formula	symmetry	case	theory	remark	result
In6AlP5Sb2	P1	Ge substituting for Sb (site 1 of 2), 1 in 4	HSE06	-	calculated maximum gap around the Fermi energy 0.372 eV; calculated energy gap between occupied and unoccupied states 0.000 eV
Ga5CuTe8	C2	neutral vacancy on the Ga sublattice (VGa) (site 1 of 4), 42-atom host supercell, chemical potentials taken from the elemental phases	HSE06	doubtful: it includes the strain energy of another functional's geometry	formation energy 3.1 eV
ordered Hg0.25Zn0.75Te	Pmm2	neutral F interstitial (F_i), 32-atom host supercell, chemical potentials taken from the elemental phases	SOGGA	doubtful: it includes the strain energy of another functional's geometry	formation energy -1.9 eV
Mo3W5Cr	Imm2	-	r²SCAN	-	electronic density of states near the Fermi level (within about 0.4 eV) 0.520 states/eV per atom; formation energy referenced to the I4/mmm phases of Mo8Cr and W8Cr -3.236 meV/atom
GaZnAgTe3(010)	Cm	t_film = 10.8 Å	r²SCAN	-	valence band maximum below the vacuum level 5.3 eV
RuTaZr	-	thin (110)-oriented layer, around 11 Å in thickness	PBEsol	-	a 4.504 Å; cell parameter along the b axis 10.22 Å; mean NN distance 2.646 Å; thickness excluding van der Waals radii 9.307 Å
RhCa2	I4/mcm	-	r2SCAN+SOC	-	electronic density of states near the Fermi level (within about 0.2 eV) 0.557 states/eV per atom
AlGaIn4Sb6	C2	In-site Sn (SnIn) (site 1 of 4), x_Sn = 25%	MS1	-	electronic density of states near the Fermi level (within about 0.4 eV) 0.411 states/eV per atom
Sr4Ta2PN5	P1	close pair	PET-OMAD-S (machine-learned potential)	-	E_int of the pair (< 0 for attraction) -0.628 eV
Al2SiS	I-42d	-	r2SCAN+D4	-	calculated Eg (direct) 1.803 eV
Ag7Au2Cu	Pm	-	PET-OMat-S (machine-learned potential)	-	bulk modulus B0 97 GPa
trigonal NbLiO3	-	Nb-site Zn (ZnNb), substitution level 1/8	HSE06	-	calculated energy gap between occupied and unoccupied states 2.192 eV; net μ_spin per cell 3 Bohr magnetons; largest on-site spin moment 0.733 Bohr magnetons
Ti6PtAu	Pm-3	Zn substituting for Au, 1 in 4	SG4	-	electronic density of states near the Fermi level (within about 0.4 eV) 1.202 states/eV per atom
MgRuO4	P2/c	(001) surface, 12.6 Å film	optB86b-vdW	doubtful: it includes the strain energy of another functional's geometry	E_surf 1.4 J m-2
full-Heusler AuBa2Sb(110)	-	t_film = 8.6 Å	HSE06	-	calculated Eg 0.7 eV
TlFr4Br5	I4	-	PBEsol	-	E_form -1.6 eV per atom
IrNi	I41/amd	(001) surface, 7.5 Å film	r²SCAN	-	electronic density of states near the Fermi level (within about 0.2 eV) 1.606 states/eV per atom
InAu3	Pm-3m	neutral In-on-Au antisite (InAu), Au-rich case, periodic cell with 32 atoms	PBEsol	-	formation energy 0.6 eV
Al4NiCo5Ta2	I4/mmm	-	LDA	doubtful: it includes the strain energy of another functional's geometry	formation energy referenced to the P4/mmm phases of TaCo3Al2 and TaNi3Al2 0.222 meV/atom
Fe2InGa3Se8	C2	-	PBEsol	-	electronic density of states near the Fermi level (within about 0.4 eV) 0.384 states/eV per atom; spin polarization near EF -87.68 %; largest on-site spin moment 3.171 Bohr magnetons; formation energy referenced to the I-42m phases of FeIn2Se4 and FeGa2Se4 3.375 meV/atom
Au2CaSi2(100)	I4/mmm	t_film = 8.6 Å	r2SCAN+SOC	doubtful: it includes the strain energy of another functional's geometry	E_surf 1.0 J m-2
In5Ga3Se8	Pm	neutral Ga vacancy (site 1 of 3), 32-atom cell	HSE06+D3(BJ)	doubtful	calculated maximum gap around the Fermi energy 0.617 eV; net μ_spin per cell 0.500 Bohr magnetons; largest on-site spin moment 0.048 Bohr magnetons
RhV3Nb2	P63/mmc	Nb-site Zr (Zr_Nb), substitution level 1/12	PBEsol	-	electronic density of states near the Fermi level (within about 0.4 eV) 1.057 states/eV per atom
In2Mg(001)	C2/c	t_film = 13.7 Å	PBEsol	-	workfunction 3.9 eV